r2SCAN run on LiNiBe2 [Fm-3m] finished: crystallographic density Dx = 3.76 g/cm^3, E_coh per atom = 3.54 eV per atom, electronic density of states at the Fermi level N(EF) = 0.356 per eV per atom
r2SCAN+rVV10 run on hexagonal Cs3OBr [P6_3/mmc] finished: crystallographic density Dx = 4.57 g/cm^3, ΔE vs. competing phases = -33 meV per atom, E_coh per atom = 2.91 eV per atom
r2SCAN run on monoclinic BaCl3 [P2_1/m] finished: crystallographic density Dx = 3.17 g/cm^3, ΔE vs. competing phases = 239 meV per atom, E_coh per atom = 3.48 eV per atom, electronic density of states at the Fermi level N(EF) = 0.12 per eV per atom
rev-vdW-DF2 run on orthorhombic Sr3CaTl2N2 [Amm2] finished: crystallographic density Dx = 6.13 g/cm^3, ΔE vs. competing phases = 0 meV per atom, electronic density of states at the Fermi level N(EF) = 0.43 per eV per atom
r2SCAN run on tetragonal YZrSb [I4/mmm] finished: crystallographic density Dx = 6.57 g/cm^3, ΔE vs. competing phases = 15 meV per atom, E_coh per atom = 5.06 eV per atom, electronic density of states at the Fermi level N(EF) = 0.92 per eV per atom
r2SCAN run on cubic Ca3GaN [Pm-3m] finished: crystallographic density Dx = 2.96 g/cm^3, ΔE vs. competing phases = 49 meV per atom, E_coh per atom = 3.48 eV per atom, electronic density of states at the Fermi level N(EF) = 0.61 per eV per atom
r2SCAN run on Li5GeSi [R3m] finished: crystallographic density Dx = 2.22 g/cm^3, ΔE vs. competing phases = 2 meV per atom, E_coh per atom = 2.68 eV per atom, electronic density of states at the Fermi level N(EF) = 0.14 per eV per atom
r2SCAN run on tetragonal NaPdTl2 [P4/mmm] finished: crystallographic density Dx = 9.72 g/cm^3, E_coh per atom = 2.54 eV per atom, electronic density of states at the Fermi level N(EF) = 0.354 per eV per atom
r2SCAN run on ThPtAu [Cmcm] finished: crystallographic density Dx = 15.45 g/cm^3, E_coh per atom = 5.94 eV per atom, electronic density of states at the Fermi level N(EF) = 0.495 per eV per atom
PBEsol run on tetragonal NaCa2 [I4/mmm] finished: crystallographic density Dx = 1.47 g/cm^3, electronic density of states at the Fermi level N(EF) = 0.83 per eV per atom
r2SCAN run on monoclinic MgBr2O4 [P2_1/c] finished: crystallographic density Dx = 3.51 g/cm^3, ΔE vs. competing phases = 247 meV per atom, E_coh per atom = 2.86 eV per atom
r2SCAN run on monoclinic HfMoRh2Ge2 [P2_1/m] finished: crystallographic density Dx = 11.18 g/cm^3, ΔE vs. competing phases = 51 meV per atom, E_coh per atom = 5.74 eV per atom, electronic density of states at the Fermi level N(EF) = 0.49 per eV per atom
r2SCAN run on Ba2Ni2S [P63/mmc] finished: crystallographic density Dx = 5.44 g/cm^3, ΔE vs. competing phases = 176 meV per atom, E_coh per atom = 4.07 eV per atom, electronic density of states at the Fermi level N(EF) = 0.07 per eV per atom
r2SCAN run on Cd2SnO4 [Pbam] finished: crystallographic density Dx = 7.62 g/cm^3, ΔE vs. competing phases = -16 meV per atom, E_coh per atom = 3.94 eV per atom
r2SCAN run on CeTaN3 [P4mm] finished: crystallographic density Dx = 8.52 g/cm^3, E_coh per atom = 6.71 eV per atom
r2SCAN run on orthorhombic silver(II,III) oxide (Ag3O4) [Cmmm] finished: crystallographic density Dx = 6.94 g/cm^3, ΔE vs. competing phases = 258 meV per atom, E_coh per atom = 2.73 eV per atom, electronic density of states at the Fermi level N(EF) = 0.48 per eV per atom